## triclinic vanadium tungsten oxide (V2W2O11) in P-1, no spin
r²SCAN+U results
mass per unit volume: 5.50 g/cm3

## tetragonal silver gold gallium telluride (AgAuGa2Te4) in I-4
r²SCAN+rVV10 results
bulk modulus B_0: 53 GPa

## tetragonal indium hafnium tantalum oxide (InHfTaO6) in P42nm
DD-r²SCANH with spin-orbit coupling results
computed band gap: 5.37 eV

## triclinic Zn8Si18O41(BO3)2 in P1
r2SCAN meta-GGA results
net spin moment: 0.00 Bohr magnetons per atom

## tetragonal Ta-Pd compound TaPd4 in I4/m
GGA-PBEsol results
mass per unit volume: 13.52 g/cm3
density of states at the Fermi level: 0.86 per eV per atom

## (100) tetragonal Ba-Pd compound Ba2Pd surface in P42/mnm
GGA-PBEsol results
surface energy: 0.55 J/m^2

## alpha-V2C
r2SCAN meta-GGA results
net spin moment: 0.00 Bohr magnetons per atom

## Tc2Os3C in P63/mmc
r2SCAN meta-GGA results
volume: 12.7 Å^3/atom

## monoclinic Sb3BO6 in P21
HSE06, of the electrons alone, at long wavelengths results
index of refraction: 1.703
optical anisotropy Δn: 0.293

## trigonal GeO2 in P-31m
r2SCAN meta-GGA results
mass per unit volume: 6.34 g/cm3
energy above the lowest-energy combination of other phases: 125 meV/atom
cohesive energy: 4.88 eV atom⁻¹
measured: GeO2 (phase not stated): density = 4.28 g/cm³; GeO2 (rutile, P42/mnm): cohesive energy = 340.9 kcal/mol

## triclinic mercury molybdenum oxide (Hg2Mo2O7) in P-1
GGA-PBEsol results
computed minimum direct energy gap: 2.28 eV
computed E_g^SOC: 2.12 eV

## InSn2Bi in Pmmn
r²SCAN+rVV10 results
transport spin polarisation P_t (negative for minority spin): 0.00 %
v_F (rms): 11.35 10⁵ m/s
smallest unscreened plasma frequency for any polarisation direction: 6.89 eV
resistivity scaling figure of merit ρ_0 × λ: 11.0 10⁻¹⁶ Ω m²
ρλ figure of merit along the optimum axis: 9.8 10⁻¹⁶ Ω m²
ρλ figure of merit along the least favorable axis: 12.9 10⁻¹⁶ Ω m²

## hexagonal Hf-Cu-Sn compound HfCuSn in P63mc
G₀W₀@r²SCAN results
G0W0 electron lifetime at 2 eV: 5.7 fs
single-shot GW inelastic MFP of excited electrons at 2 eV: 2.4 nm
single-shot GW inelastic MFP of excited electrons at 5 eV: 0.9 nm
G0W0 hole lifetime at 2 eV: 9.3 fs
hole λ_inel (2 eV, G₀W₀): 4.1 nm

## Ag2AlBO4 in I-4
B3LYP results
computed minimum direct energy gap: 3.20 eV
computed E_g^SOC: 2.78 eV
mass per unit volume: 5.88 g/cm3
energy above the lowest-energy combination of other phases: 93 meV/atom

## Mg2Pt3O8 in C2/m, temperature: 300
Boltzmann equation in r²SCAN results
mean phonon thermal conductivity at room temperature calculated with the r2SCAN functional: 28.7 W/m-K
lattice thermal conductivity along the least conductive direction at room temperature (BTE, r2SCAN): 11.55 W/m-K
ratio of maximum to minimum directional lattice thermal conductivity at room temperature from the Boltzmann transport equation with the r2SCAN functional: 3.53
average phonon linewidth-to-frequency ratio at room temperature from the Boltzmann transport equation with r2SCAN: 1.04 %
fractional contribution of intermode tunnelling to κ_ph at room temperature from the phonon Boltzmann equation in r2SCAN: 0.79 %

## hexagonal Co-Be-Al compound CoBe3Al2 in P63/mmc
GGA-PBEsol results
E_f: -0.27 eV atom⁻¹